* 1.85 at.% Bi-substituted Ge (Fd-3m, impurity density 8.1×10²⁰ cm⁻³), periodically doped with neutral impurities, r2SCAN cell parameters from before doping, excluding SOC, CB edge read at the L point: HSE06 on r2SCAN geometries (remark: not checked against measurements; the band edge that is followed isn't the host's outermost in this method) calculated energy gap of the pure host crystal 0.752 eV
* In-substituted 4H-SiC (P63mc, 2.08% of C atoms replaced, dopant density 1.0×10²¹ cm⁻³), neutral impurity under periodic boundary conditions, hexagonal-layer site surrounded by 4 Si, site-symmetry group 3m, cell held at the undoped r2SCAN lattice, without spin-orbit coupling: HSE06 on r2SCAN geometries (remark: not checked against measurements) calculated energy gap of the pure host crystal 3.136 eV
* SnO2:F (P42/mnm, 1.56% of O sites, [F] = 8.6×10²⁰ cm⁻³), neutral dopants in a periodic supercell, undoped r2SCAN lattice parameters, without SOC: LAK on r2SCAN geometries (remark: not checked against measurements) calculated energy gap of the pure host crystal 2.192 eV
* F-43m SiGe containing 2.2×10²⁰ cm⁻³ of Al_Si defects (0.926% of Si sites), ordered alloy, periodically repeated neutral dopants, lattice constants fixed at the undoped r2SCAN values, no SOC: TASK on r2SCAN geometries (remark: not checked against measurements) calculated energy gap of the pure host crystal 1.105 eV
* Ge (Fd-3m) with As on 1.56% of the Ge sites (6.8×10²⁰ cm⁻³), periodic array of neutral dopants, at the undoped r2SCAN lattice, no spin-orbit coupling, conduction band edge taken at L: HSE06 on r2SCAN geometries (remark: not checked against measurements; the band edge that is followed isn't the host's outermost in this method) calculated energy gap of the pure host crystal 0.734 eV
* R3m-structured InGaZnO4 with 7.7×10²⁰ Si atoms per cubic centimeter in place of 6.25% of its Zn atoms, crystal with separate Ga and Zn layers, neutral dopants in a periodic supercell, undoped r2SCAN lattice parameters, C_s site symmetry, without SOC: r²SCAN (remark: not checked against measurements) calculated energy gap of the pure host crystal 1.746 eV
* 1.85 at.% Si-substituted Ge (Fd-3m, impurity density 8.1×10²⁰ cm⁻³), periodically doped with neutral impurities, r2SCAN cell parameters from before doping, excluding SOC, CB edge read at the L point: LAK on r2SCAN geometries (remark: not checked against measurements) calculated energy gap of the pure host crystal 0.754 eV, calculated energy gap between the highest occupied and lowest unoccupied bands of the doped cell on the k-point mesh 0.771 eV
* 4H-SiC (P63mc) with Ga on 2.78% of the C sites (1.3×10²¹ cm⁻³), periodic array of neutral dopants, site beside 4 Si (hexagonal), at the undoped r2SCAN lattice, site symmetry 3m, no spin-orbit coupling: r²SCAN (remark: not checked against measurements) calculated energy gap of the pure host crystal 2.605 eV
* InAs (F-43m) with Bi on 6.25% of the As sites (1.1×10²¹ cm⁻³), periodic array of neutral dopants, at the undoped r2SCAN+rVV10 lattice, no spin-orbit coupling: r²SCAN (remark: not checked against measurements) calculated energy gap of the pure host crystal 0.128 eV, calculated energy gap between the highest occupied and lowest unoccupied bands of the doped cell on the k-point mesh 0.060 eV
* β-Ga2O3 (C2/m) with H on 1.67% of the O sites (9.5×10²⁰ cm⁻³), periodic array of neutral dopants, site beside 3 Ga (1 of them tetrahedral), at the undoped r2SCAN lattice, site symmetry m, no spin-orbit coupling: HSE06 on r2SCAN geometries (remark: not checked against measurements) calculated energy gap of the pure host crystal 4.151 eV
* β-Ga2O3:Cl (C2/m) with [Cl] = 3.2×10²¹ cm⁻³ (5.56% of the O sites), periodic array of neutral dopants, site beside 3 Ga (1 of them tetrahedral), at the undoped r2SCAN lattice, no spin-orbit coupling: LAK on r2SCAN geometries (remark: not checked against measurements) calculated energy gap of the pure host crystal 3.246 eV
* P63mc 4H-SiC with 1.56% substitution of Si by Sn (7.6×10²⁰ cm⁻³), neutral impurity under periodic boundary conditions, hexagonal-layer site surrounded by 4 C, site-symmetry group 3m, cell held at the undoped r2SCAN lattice, without spin-orbit coupling: HSE06 on r2SCAN geometries (remark: not checked against measurements) calculated energy gap of the pure host crystal 3.136 eV
* V-substituted 2H-MoS2 (P63/mmc, 4.17% of Mo replaced, N_V = 7.7×10²⁰ cm⁻³), bulk layered compound, periodic impurities in the neutral charge state, lattice vectors from r2SCAN+rVV10 before doping, SOC off: LAK on r2SCAN+rVV10 geometries (remark: not checked against measurements) calculated energy gap of the pure host crystal 1.080 eV
* heavily doped InGaZnO4 (R3m) in which 3.1×10²¹ lutetium atoms per cm³ replace 25% of the zinc atoms, periodically doped crystal, Ga and Zn segregated by layer, neutral dopants, cell held at the pristine r2SCAN size and shape, no spin-orbit interaction: r²SCAN (remark: not checked against measurements) calculated energy gap of the pure host crystal 1.748 eV
* In2O3 (Ia-3) with Nb on 6.25% of the In sites (1.9×10²¹ cm⁻³), periodic array of neutral dopants, site beside 6 O, at the undoped r2SCAN lattice, site symmetry 2, no spin-orbit coupling: HSE06 on r2SCAN geometries (remark: not checked against measurements) calculated energy gap of the pure host crystal 2.587 eV
* heavily doped InGaZnO4 (R3m) in which 1.4×10²¹ cerium atoms per cm³ replace 11.1% of the gallium atoms, periodically doped crystal, Ga and Zn segregated by layer, neutral dopants, cell held at the pristine r2SCAN size and shape, no spin-orbit interaction: LAK on r2SCAN geometries (remark: not checked against measurements) calculated energy gap of the pure host crystal 1.981 eV
* Si3Ge (P-4m2) with As on 0.694% of the Si sites (2.5×10²⁰ cm⁻³), ordered alloy, periodic array of neutral dopants, site beside 2 Si and 2 Ge, at the undoped r2SCAN lattice, site symmetry mm2, no spin-orbit coupling: LAK on r2SCAN geometries (remark: not checked against measurements) calculated energy gap of the pure host crystal 0.929 eV
* P63mc 4H-SiC with 1.56% substitution of C by Sb (7.6×10²⁰ cm⁻³), neutral impurity under periodic boundary conditions, hexagonal-layer site surrounded by 4 Si, site-symmetry group 3m, cell held at the undoped r2SCAN lattice, without spin-orbit coupling: HSE06 on r2SCAN geometries (remark: not checked against measurements) calculated energy gap of the pure host crystal 3.136 eV
* ZnO (P63mc) with In on 2.78% of the Zn sites (1.2×10²¹ cm⁻³), periodic array of neutral dopants, at the undoped r2SCAN lattice, no spin-orbit coupling: TASK on r2SCAN geometries (remark: not checked against measurements) calculated energy gap of the pure host crystal 2.069 eV
* F-43m SiGe containing 8.7×10²⁰ cm⁻³ of C_Si defects (3.7% of Si sites), ordered alloy, periodically repeated neutral dopants, lattice constants fixed at the undoped r2SCAN values, no SOC: r²SCAN (remark: not checked against measurements) calculated energy gap of the pure host crystal 0.774 eV
* R3m-structured InGaZnO4 with 7.7×10²⁰ Ta atoms per cubic centimeter in place of 6.25% of its Ga atoms, periodically doped crystal, Ga and Zn segregated by layer, neutral dopants, cell held at the pristine r2SCAN size and shape, no spin-orbit interaction: LAK on r2SCAN geometries (remark: not checked against measurements) calculated energy gap of the pure host crystal 1.978 eV
* 3C-SiC crystal (F-43m) with 3.0×10²¹ germanium atoms per cubic centimeter incorporated on 6.25% of its silicon sites, neutral dopants in a periodic supercell, undoped r2SCAN lattice parameters, without SOC: LAK on r2SCAN geometries (remark: not checked against measurements) calculated energy gap of the pure host crystal 2.134 eV, calculated energy gap between the highest occupied and lowest unoccupied bands of the doped cell on the k-point mesh 2.153 eV
* F-43m SiGe containing 8.7×10²⁰ cm⁻³ of B_Ge defects (3.7% of Ge sites), ordered alloy, periodically repeated neutral dopants, lattice constants fixed at the undoped r2SCAN values, no SOC: LAK on r2SCAN geometries (remark: not checked against measurements) calculated energy gap of the pure host crystal 1.111 eV
* 2H-MoS2 (P63/mmc) with As on 1% of the S sites (3.7×10²⁰ cm⁻³), bulk layered crystal, periodic array of neutral dopants, at the undoped r2SCAN+rVV10 lattice, no spin-orbit coupling: r2SCAN on r2SCAN+rVV10 geometries (remark: not checked against measurements) calculated energy gap of the pure host crystal 1.030 eV